Simulation summary

With DFT-PBE, we obtain for GeSb2Te4 (I-4m2) an enthalpy of formation of -0.01 eV per atom. Experiment gives GeSb2Te4 (phase not stated) a formation enthalpy of -0.136 eV/atom.

With DFT-r2SCAN, we obtain for lanarkite-type Pb$_2$MoO$_5$ (+1% [010] uniaxial strain) (remark: doubtful) a conduction-band effective mass of 1.08 mₑ.

With vdW-DF, we obtain for a two-dimensional (2D) nanosheet of Sc$_2$Ge$_2$S$_5$ a calculated lowest direct bandgap of 1.207 eV.

With MACE-MPA-0 (machine-learned potential), we obtain for tetragonal CsKCdSe$_2$ (P-4m2) (remark: without LO-TO splitting) an ω$_{max}$(Γ) of 127 1/cm.